Calculated properties

## CHfN2Zr2 (space group I4mm, No. 107)
DFT-PBE results
elastic modulus C33: 505.2 GPa
elastic modulus C44: 152.9 GPa